Calculated properties

* Re3SnGe2 in P6/mmm: DFT (PBEsol) incompressibility 198 GPa
* InTe in Fm-3m: DFT-LDA incompressibility 54 GPa; vs experiment: bulk modulus = 69.7 GPa (6-coordinate)
* Ni2CuIn in P4/mmm: SevenNet-l3i5 (machine-learned potential) incompressibility 145 GPa
* Au3AsSe4 in I-42m: DFT (PBEsol) incompressibility 70 GPa